Simulation summary

Crystal	Space group	Case	Theory	Remark	Result
CaSb₂F₁₂	C2	free-standing 2D crystal, 2 monolayers	r2SCAN+D3(BJ)	-	cleavage energy 0.19 J/m^2
B19 WIr	Pmma	(110) surface, 3.5 Å film	r2SCAN+SOC	-	density of electronic states g(E) within roughly 0.2 eV on either side of the Fermi level 0.739 states/eV per atom
ScRu₂Bi(110) slab	Fm3̄m	6.8-Å-thick slab	LDA	-	vacuum work function 4.02 eV
CsLiTeCl6	P312	(11-20) surface, 9.9 Å film	HSE03	doubtful: it includes the strain energy of another functional's geometry	surface energy 0.18 J/m^2
Ti₂Si	I4/mcm	point defect Ge_{Si}, site fraction 1/8	PBEsol	-	density of electronic states g(E) within roughly 0.4 eV on either side of the Fermi level 0.655 states/eV per atom
ScHfTaO₆	P4₂nm	-	PBEsol	-	frequency of the lowest Γ-point optical mode (negative values denote imaginary frequencies) 61.21 cm⁻¹
MgGa₅	C2/m	-	PBEsol	without LO-TO splitting	top zone-centre optical mode 227 cm⁻¹
Hf₄ZrC₂N₃	C2/m	-	HSE06	doubtful: it includes the strain energy of another functional's geometry	E_f -1.55 eV per atom
SiTe	P3̄m1	-	r2SCAN	doubtful	density of electronic states g(E) within roughly 0.4 eV on either side of the Fermi level 0.151 states/eV per atom
MgPb2Se3	P-3m1	S substituting for Se (site 3 of 4), 1 in 18	r2SCAN+rVV10	-	energy of substitution -0.16 eV
MgYNi₂Si₂(101̄0) slab	P3̄m1	7.0-Å-thick slab	r2SCAN+rVV10	-	computed Eg 0.00 eV
ScZr₂Al	P4/mmm	-	HSE06	-	E_f -0.26 eV per atom
WSnS4	Cm	sheet, 2 layers	HSE06	-	vacuum work function 6.15 eV
TiV₆Mn₂(100) slab	C2/m	17.6-Å-thick slab	r2SCAN+rVV10	-	surface energy 3.64 J/m^2
BaHgAsF(100) slab	P4/nmm	8.9-Å-thick slab	PBEsol+D3(BJ)	-	VBM depth below vacuum 3.15 eV
SrRuPb2O6	P21/c	-	PBEsol	-	frequency of the lowest Γ-point optical mode (negative values denote imaginary frequencies) 50.12 cm⁻¹
Y₃Sc₂InN₆(100) slab	C2/m	5.0-Å-thick slab	HSE12	-	E_vac − E_CBM 2.73 eV
CaTiP2O8	C2/m	-	HSE06	-	computed maximum gap around the Fermi energy 4.158 eV; computed ε(lowest unoccupied) − ε(highest occupied) 4.158 eV
La₃CSb	Pm3̄m	point defect Sr_{La}, site fraction 1/24	PET-OMat-S (machine-learned potential)	-	energy of substitution 0.52 eV
Sr₂Ag(100) slab	Pnma	8.8-Å-thick slab	r2SCAN+SOC	-	vacuum work function 2.65 eV
AsP5	Cm	-	HSE06+D3	-	volume per atom 20.5 Å^3/atom
Sc₂Ru₃Al(100) slab	Cmmm	10.8-Å-thick slab	rev-vdW-DF2	-	vacuum work function 4.51 eV
Zn₄Ga₅Al₂(001) slab	C2/m	12.1-Å-thick slab	r2SCAN	-	vacuum work function 4.42 eV
HfTi₂N	Cmmm	-	r2SCAN	-	cell parameter a 4.599 Å; unit-cell edge length b 8.460 Å; unit-cell edge length c 3.047 Å
Ta₂CrS₆	C2/m	free-standing 2D crystal, 1-layer slab	PBEsol+SOC	-	density of electronic states g(E) within roughly 0.2 eV on either side of the Fermi level 0.318 states/eV per atom; largest local magnetic moment (spin contribution) 2.454 μB; largest orbital moment magnitude on any atom 0.016 μB
Cs2PdI2Br4	I4/mmm	neutral I-on-Br antisite, 36-atom cell	PBEsol+DMFT	-	largest paramagnetic-state d-shell local moment at long times 0.020 μB; largest instantaneous d-shell moment m_inst 0.864 μB
ordered Mg₀.₄Cd₀.₆S₀.₈Te₀.₂	I4̄m2	point defect Ga_{Cd} (next to 4 S), site fraction 1/15	r2SCAN+D3(BJ)	doubtful: it includes the strain energy of another functional's geometry	energy of substitution 1.34 eV
Ba₃LaSn₂O₉	P3̄m1	point defect In_{Sn}, site fraction 1/4	PBEsol	-	density of electronic states g(E) within roughly 0.4 eV on either side of the Fermi level 0.673 states/eV per atom
RbFeGaF₆	P312	neutral point defect V_{F}, 27-atom host supercell, chemical potentials taken from the elemental phases	BLYP	doubtful: it includes the strain energy of another functional's geometry	energy of formation 3.86 eV
Ag₅Cu₄(010) slab	Fmmm	6.1-Å-thick slab	HSE06	-	computed Eg 0.00 eV
Ni₂InO₄	I4₁/amd	point defect S_{O}, site fraction 1/16	HSE06	doubtful: the cells may be in different spin or electronic states, so their differences needn't come from the stated change	density of electronic states g(E) within roughly 0.4 eV on either side of the Fermi level 0.111 states/eV per atom
Hf₂TaSi₂(100) slab	P4/mbm	6.8-Å-thick slab	rMS-RPBEl	-	vacuum work function 3.73 eV